Compound	Case	Functional	Remark	Result
a 2-atom W cluster on chlorinated monoclinic HfO2(-111), with 2.3 terminal Cl and 6.9 bridging Cl per nm²	lowest form found, including any reaction with the surface	r²SCAN+rVV10	may include a change of the surface itself; it reacts with the surface, and a lower structure may well be missing	shortest W-W distance within the cluster 2.35 Å; shortest distance to a surface O atom 2.18 Å; net Bader charge on the cluster 1.58 e; net Hirshfeld spin moment on the cluster 0.7 μB; adhesion energy against the free cluster frozen in this shape (positive if bound) 4.69 eV
W4 cluster on Ti(0001)	lowest-energy 2D structure, lying flat	PBEsol	the program warned about an electronic state; the slab's magnetism may be an artefact	shortest W-W distance within the cluster 2.49 Å; shortest distance to a surface Ti atom 2.46 Å; net Hirshfeld spin moment on the cluster 0.0 μB; adhesion energy against the free cluster frozen in this shape (positive if bound) 15.58 eV
W_3 on single-layer WS₂	lowest-energy 2D structure, lying flat	r²SCAN+rVV10	the flat form isn't level	shortest W-W distance within the cluster 2.20 Å; shortest distance to a surface S atom 2.30 Å; net Bader charge on the cluster 1.27 e; net Hirshfeld spin moment on the cluster 0.1 μB; adhesion energy against the free cluster frozen in this shape (positive if bound) 3.35 eV
W6 cluster on Ta(110)	minimum-energy piled-up or vertical arrangement	r²SCAN+rVV10	-	shortest W-W distance within the cluster 2.40 Å; shortest distance to a surface Ta atom 2.47 Å; net Bader charge on the cluster -2.08 e; net Hirshfeld spin moment on the cluster 0.0 μB; adhesion energy against the free cluster frozen in this shape (positive if bound) 23.63 eV
tungsten cluster (4 atoms) on SiO₂ (α-cristobalite, (101) surface, 4.9 NH₂ per nm²)	minimum-energy piled-up or vertical arrangement	r²SCAN+rVV10	may include a change of the surface itself; the surface is metastable, as it has a lower form	shortest W-W distance within the cluster 2.35 Å; shortest distance to a surface N atom 2.30 Å; net Bader charge on the cluster 0.05 e; net Hirshfeld spin moment on the cluster 0.0 μB; adhesion energy against the free cluster frozen in this shape (positive if bound) 3.02 eV
W_4 on clean β-Si₃N₄(0001)	minimum-energy piled-up or vertical arrangement	r²SCAN+rVV10	the surface is metastable, as it has a lower form	shortest W-W distance within the cluster 2.49 Å; shortest distance to a surface N atom 1.99 Å; net Bader charge on the cluster 2.06 e; net Hirshfeld spin moment on the cluster 0.0 μB; adhesion energy against the free cluster frozen in this shape (positive if bound) 13.75 eV
3-atom W cluster on θ-TaN(0001) with a full layer of NH in the sites of the next N	minimum-energy piled-up or vertical arrangement	PBEsol	an idealized termination	shortest W-W distance within the cluster 2.38 Å; shortest distance to a surface N atom 1.99 Å; net Bader charge on the cluster 1.64 e; net Hirshfeld spin moment on the cluster 0.9 μB; adhesion energy against the free cluster frozen in this shape (positive if bound) 7.54 eV
a 4-atom W cluster on bare TaC(100)	lowest flat-lying form	r²SCAN+rVV10	-	shortest W-W distance within the cluster 2.51 Å; shortest distance to a surface C atom 2.01 Å; net Bader charge on the cluster 0.57 e; net Hirshfeld spin moment on the cluster 0.0 μB; adhesion energy against the free cluster frozen in this shape (positive if bound) 14.62 eV
a 3-atom W cluster on bare ZrN(100)	lowest flat-lying form	r²SCAN+rVV10	-	shortest W-W distance within the cluster 2.44 Å; shortest distance to a surface N atom 2.00 Å; net Bader charge on the cluster -0.57 e; net Hirshfeld spin moment on the cluster 0.9 μB; adhesion energy against the free cluster frozen in this shape (positive if bound) 9.97 eV
W3 cluster on Ag(111)	lowest-energy 2D structure, lying flat	r²SCAN+rVV10	-	shortest W-W distance within the cluster 2.32 Å; shortest distance to a surface Ag atom 2.78 Å; net Bader charge on the cluster 0.68 e; net Hirshfeld spin moment on the cluster 0.0 μB; adhesion energy against the free cluster frozen in this shape (positive if bound) 6.17 eV
cluster of 2 W atoms on adsorbate-free tetragonal W₂N(001) isostructural with β-Mo₂N	lowest-energy 2D structure, lying flat	PBEsol	the surface is metastable, as it has a lower form	shortest W-W distance within the cluster 2.53 Å; shortest distance to a surface N atom 1.97 Å; net Bader charge on the cluster 0.05 e; net Hirshfeld spin moment on the cluster 0.6 μB; adhesion energy against the free cluster frozen in this shape (positive if bound) 10.10 eV
a 6-atom W cluster on Rh(111)	lowest flat-lying form	PBEsol	-	shortest W-W distance within the cluster 2.59 Å; shortest distance to a surface Rh atom 2.44 Å; net Bader charge on the cluster 2.30 e; net Hirshfeld spin moment on the cluster 0.0 μB; adhesion energy against the free cluster frozen in this shape (positive if bound) 24.41 eV